First-principles data

Co2PdSi2 in #156; GGA-PBEsol; formation energy: -0.19 eV per atom
VCu in #221; LDA; formation energy: 0.33 eV per atom
CdAg3 in #63; GGA-PBEsol; formation energy: -0.04 eV per atom
Ti2SiAsTe2 in #115; RPA@r2SCAN; formation energy: -0.66 eV per atom